According to r2SCAN, monoclinic Au$_5$Fe (C2/m) has a magnetization M of 0.00 Bohr magnetons per atom. According to r2SCAN, hexagonal GaVNbC (P-6m2) has a magnetization M of 0.00 Bohr magnetons per atom. At the r2SCAN+rVV10 level, orthorhombic CdGdRbTe$_3$ (Cmcm) shows a magnetization M of 0.00 Bohr magnetons per atom. At the r2SCAN+U+rVV10 level, triclinic AuCuRbCl$_6$ (P1) shows a magnetization M of 0.11 Bohr magnetons per atom. According to r2SCAN+rVV10, monoclinic Ac$_2$CeRb$_3$Te$_6$ (C2/m) has a magnetization M of 0.08 Bohr magnetons per atom. At the r2SCAN level, rhombohedral Pt$_2$PdNi (R3m) shows a magnetization M of 0.47 Bohr magnetons per atom. According to r2SCAN+U, double perovskite FeCa$_2$SbO$_6$ has a magnetization M of 0.00 Bohr magnetons per atom. According to r2SCAN, Na3Gd(CO3)3 (Ama2) has a magnetization M of 0.44 Bohr magnetons per atom. According to r2SCAN, Cr2MnGeN (Pmm2) has a magnetization M of 0.00 Bohr magnetons per atom. According to r2SCAN+rVV10, orthorhombic Mn$_2$Y$_5$Te$_2$ (Cmcm) has a magnetization M of 0.00 Bohr magnetons per atom. At the r2SCAN level, rhombohedral VCr$_3$AlSe$_8$ (R3m) shows a magnetization M of 0.77 Bohr magnetons per atom. According to r2SCAN+U, monoclinic Fe$_2$ZnCuBa$_2$F$_{14}$ (C2/c) has a magnetization M of 0.45 Bohr magnetons per atom.